Calculated properties

r2SCAN meta-GGA predicts that In12PdLa3 (P4/mmm, tetragonal) has a mean Bader charge (La) of 1.24 e, a mean Bader charge (Pd) of -0.61 e and a mean Bader charge (In) of -0.26 e.

r2SCAN meta-GGA predicts that Ca5Si2As6 (Pbam, orthorhombic) has a mean Bader charge (Ca) of 1.43 e, a mean Bader charge (Si) of 0.91 e and a mean Bader charge (As) of -1.49 e.

r2SCAN+rVV10 gives C17H15BrN2O3 (P-1, triclinic) a mean Bader charge (C) of 0.23 e, a mean Bader charge (H) of 0.10 e, a mean Bader charge (O) of -1.06 e, a mean Bader charge (N) of -1.05 e and a mean Bader charge (Br) of -0.09 e.

r2SCAN meta-GGA predicts that Ru2MoMg (P4/mmm, tetragonal) has a mean Bader charge (Mg) of 1.58 e, a mean Bader charge (Mo) of 0.78 e and a mean Bader charge (Ru) of -1.18 e.

r2SCAN+rVV10 gives AlKCs2P2 (Ibam, orthorhombic) a mean Bader charge (Cs) of 0.69 e, a mean Bader charge (K) of 0.72 e, a mean Bader charge (Al) of 2.06 e and a mean Bader charge (P) of -2.08 e.

r2SCAN+rVV10 gives (H3O)2HfF6 (C2/c) a mean Bader charge (Hf) of 2.92 e, a mean Bader charge (O) of -1.27 e, a mean Bader charge (H) of 0.70 e and a mean Bader charge (F) of -0.76 e.

r2SCAN meta-GGA predicts that SrNiIO6 (C2) has a mean Bader charge (Sr) of 1.72 e, a mean Bader charge (Ni) of 1.47 e, a mean Bader charge (I) of 3.61 e and a mean Bader charge (O) of -1.13 e.

r2SCAN meta-GGA gives SnRh2Ti2 (P4/mbm, tetragonal) a mean Bader charge (Ti) of 1.46 e, a mean Bader charge (Rh) of -1.38 e and a mean Bader charge (Sn) of -0.15 e.

r2SCAN meta-GGA predicts that Sc2Pd3Ga2 (C2/m) has a mean Bader charge (Sc) of 1.64 e, a mean Bader charge (Pd) of -1.08 e and a mean Bader charge (Ga) of -0.02 e.

r2SCAN meta-GGA gives GaV8C4 (C2/m, monoclinic) a mean Bader charge (V) of 1.04 e, a mean Bader charge (Ga) of -0.83 e and a mean Bader charge (C) of -1.88 e.

r2SCAN+rVV10 gives LiGeF3 (R-3, rhombohedral) a mean Bader charge (Li) of 0.92 e, a mean Bader charge (Ge) of 1.47 e and a mean Bader charge (F) of -0.80 e.

r2SCAN meta-GGA gives Ru2CoNb (P4/mmm, tetragonal) a mean Bader charge (Nb) of 1.30 e, a mean Bader charge (Co) of -0.15 e and a mean Bader charge (Ru) of -0.58 e.

r2SCAN+rVV10 predicts that AlSrSb (Pnma, orthorhombic) has a mean Bader charge (Sr) of 1.40 e, a mean Bader charge (Al) of 0.46 e and a mean Bader charge (Sb) of -1.86 e.

r2SCAN meta-GGA predicts that Au3AgSc (Cm, monoclinic) has a mean Bader charge (Sc) of 1.69 e, a mean Bader charge (Ag) of -0.03 e and a mean Bader charge (Au) of -0.56 e.

r2SCAN meta-GGA predicts that TiNiBaS3 (Cmcm, orthorhombic) has a mean Bader charge (Ba) of 1.43 e, a mean Bader charge (Ni) of 0.35 e, a mean Bader charge (Ti) of 1.76 e and a mean Bader charge (S) of -1.18 e.

r2SCAN meta-GGA predicts that InSrLi (Imma, orthorhombic) has a mean Bader charge (Li) of 0.84 e, a mean Bader charge (Sr) of 1.21 e and a mean Bader charge (In) of -2.05 e.

r2SCAN meta-GGA predicts that Al13Au9Sr4 (P-6m2, hexagonal) has a mean Bader charge (Sr) of 1.39 e, a mean Bader charge (Au) of -2.84 e and a mean Bader charge (Al) of 1.54 e.

r2SCAN+rVV10 gives C20H13ClN2O3S (P-1, triclinic) a mean Bader charge (C) of 0.11 e, a mean Bader charge (H) of 0.08 e, a mean Bader charge (O) of -0.73 e, a mean Bader charge (N) of -0.45 e, a mean Bader charge (S) of 0.18 e and a mean Bader charge (Cl) of -0.24 e.

r2SCAN meta-GGA predicts that Ga2La5Si (I4/mcm, tetragonal) has a mean Bader charge (La) of 1.02 e, a mean Bader charge (Ga) of -1.56 e and a mean Bader charge (Si) of -1.99 e.

r2SCAN meta-GGA predicts that Sn3GaSr2 (Cm, monoclinic) has a mean Bader charge (Sr) of 1.35 e, a mean Bader charge (Ga) of -0.38 e and a mean Bader charge (Sn) of -0.77 e.

r2SCAN meta-GGA predicts that SrPdCuSb2 (P4/nmm) has a mean Bader charge (Sr) of 1.44 e, a mean Bader charge (Pd) of -0.75 e, a mean Bader charge (Cu) of -0.08 e and a mean Bader charge (Sb) of -0.30 e.

r2SCAN meta-GGA predicts that Ag5Ca4Ba (P4/mmm, tetragonal) has a mean Bader charge (Ba) of 1.06 e, a mean Bader charge (Ca) of 1.34 e and a mean Bader charge (Ag) of -1.28 e.

r2SCAN meta-GGA predicts that Ga3PdIr2 (P4/mmm, tetragonal) has a mean Bader charge (Ir) of -0.90 e, a mean Bader charge (Pd) of -0.50 e and a mean Bader charge (Ga) of 0.77 e.

r2SCAN meta-GGA gives Pt2Ca3Sr2 (C2/m, monoclinic) a mean Bader charge (Sr) of 1.13 e, a mean Bader charge (Ca) of 0.96 e and a mean Bader charge (Pt) of -2.57 e.

r2SCAN meta-GGA gives Pd4MgSc3 (R-3m, rhombohedral) a mean Bader charge (Sc) of 1.61 e, a mean Bader charge (Mg) of 1.56 e and a mean Bader charge (Pd) of -1.59 e.

r2SCAN+rVV10 gives Bi2Po2S (R-3m) a mean Bader charge (Bi) of 0.82 e, a mean Bader charge (Po) of -0.33 e and a mean Bader charge (S) of -0.99 e.

r2SCAN+rVV10 predicts that ZrY2Rb2S6 (C2/m, monoclinic) has a mean Bader charge (Rb) of 0.82 e, a mean Bader charge (Y) of 2.02 e, a mean Bader charge (Zr) of 2.24 e and a mean Bader charge (S) of -1.32 e.

r2SCAN meta-GGA gives GaRu4Ti3 (Pmmm, orthorhombic) a mean Bader charge (Ti) of 1.46 e, a mean Bader charge (Ru) of -1.18 e and a mean Bader charge (Ga) of 0.33 e.

r2SCAN meta-GGA predicts that Zr4CoCu3 (Pmm2) has a mean Bader charge (Zr) of 1.34 e, a mean Bader charge (Co) of -1.46 e and a mean Bader charge (Cu) of -1.30 e.

r2SCAN+U gives Li6CoFeC2O14P2 (Pm, monoclinic) a mean Bader charge (Li) of 0.91 e, a mean Bader charge (Co) of 1.45 e, a mean Bader charge (Fe) of 1.51 e, a mean Bader charge (C) of 2.35 e, a mean Bader charge (P) of 3.87 e and a mean Bader charge (O) of -1.49 e.

r2SCAN meta-GGA gives SnFeLa4 (P-1, triclinic) a mean Bader charge (La) of 0.80 e, a mean Bader charge (Fe) of -1.35 e and a mean Bader charge (Sn) of -1.85 e.

r2SCAN meta-GGA gives AuZr2HfN (P4/mmm, tetragonal) a mean Bader charge (Hf) of 1.49 e, a mean Bader charge (Zr) of 1.51 e, a mean Bader charge (Au) of -2.41 e and a mean Bader charge (N) of -2.11 e.